| Crystal | Space group | Case | Theory | Remark | Result |
|---|---|---|---|---|---|
| (001)-oriented orthorhombic Ba$_{2}$GaSe surface | Cmcm, #63 | 9.1-Å-thick slab | HSE06 | - | calculated electronic band gap 0.00 eV |
| orthorhombic ScVO$_{4}$ | Cmcm, #63 | point defect $\mathrm{Sn_{V}}$, sublattice concentration 1/6 | vdW-DF-C09 | doubtful: it includes the strain energy of another functional's geometry | ΔE$_{sub}$ 6.91 eV |
| delafossite YCuO$_{2}$ | R$\bar{3}$m, #166 | point defect $\mathrm{Si_{O}}$, sublattice concentration 1/14 | PBEsol+U | - | net magnetic moment of the simulation cell (spin only) 2 μ_B; maximum site-projected spin moment 0.937 μ_B |
| trigonal Ti$_{4}$CP$_{2}$N | P$\bar{3}$m1, #164 | point defect $\mathrm{Sb_{P}}$, sublattice concentration 1/8 | HSE06 | - | DOS near E$_{F}$ (about ±0.4 eV) 0.322 states/eV per atom |
| PtAl$_{2}$ | - | (311) surface slab, ~7 Å thick | PBEsol | - | work function φ 4.53 eV |
| monoclinic In$_{7}$AsSb$_{6}$ | Cm, #8 | - | HISS | - | DOS near E$_{F}$ (about ±0.4 eV) 0.044 states/eV per atom |
| LiCe2O3H | Immm | (100) surface, 6.9 Å film | BEEF-vdW | - | DOS near E$_{F}$ (about ±0.2 eV) 0.992 states/eV per atom; spin polarization around the Fermi energy 86.44 %; maximum site-projected spin moment 1.036 μ_B |
| (110)-oriented tetragonal Fe$_{4}$Pt$_{5}$ surface | I4/mmm, #139 | 5.7-Å-thick slab | PBEsol+DMFT | - | largest lasting magnetic moment of any d shell in the paramagnetic regime 2.961 μ_B; largest instantaneous d-electron local moment 3.065 μ_B |
| tetragonal Ta$_{3}$W$_{4}$Mo | P4/mmm, #123 | - | PBEsol | - | E$_{f}$ -0.10 eV atom⁻¹ |
| cubic La$_{2}$Sn$_{2}$O$_{7}$ | Fd$\bar{3}$m, #227 | point defect $\mathrm{As_{O}}$ (next to 4 La), sublattice concentration 1/28 | r²SCAN | - | net magnetic moment of the simulation cell (spin only) 1 μ_B; maximum site-projected spin moment 0.447 μ_B |
| hexagonal YHBrI | P$\bar{6}$m2, #187 | point defect $\mathrm{Hf_{Y}}$ (site 2 of 2), sublattice concentration 1/8 | PBE0-1/3 | - | calculated largest gap near E$_{F}$ 3.655 eV; calculated energy gap between occupied and unoccupied states 0.000 eV |
| rhombohedral Al$_{8}$C$_{3}$N$_{4}$ | R$\bar{3}$m, #166 | point defect $\mathrm{Si_{C}}$ (6-fold site), sublattice concentration 1/9 | optPBE-vdW | doubtful: it includes the strain energy of another functional's geometry | ΔE$_{sub}$ 3.03 eV |
| monoclinic Ta$_{4}$Mn$_{5}$NbNi$_{2}$ | C2/m, #12 | - | r²SCAN | - | crystal density 12.43 g/cm³; average distance from each atom to its closest neighbor 2.499 Å; unit-cell parameter a 8.218 Å; cell parameter along the b axis 4.779 Å; cell parameter along the c axis 8.652 Å; β angle of the conventional unit cell 108.1 degrees |
| rhombohedral Cd$_{3}$Sn$_{3}$WO$_{12}$ | R3, #146 | point defect $\mathrm{V_{Sn}}^{0}$, 38-atom cell, μ$_{i}$ = μ$_{i}$(pure element) | PBEsol | - | E$_{form}$ 10.09 eV |
| (10$\bar{1}$0)-oriented hexagonal Ta$_{2}$Co$_{3}$Sn surface | P6$_{3}$/mmc, #194 | 4.3-Å-thick slab | PET-OMat-S (machine-learned potential) | - | E$_{surf}$ 2.57 J m-2 |
| Mg6AuBi2 | P-62m | neutral Mg-on-Bi antisite, 27-atom cell | PBEsol | - | DOS near E$_{F}$ (about ±0.4 eV) 0.310 states/eV per atom |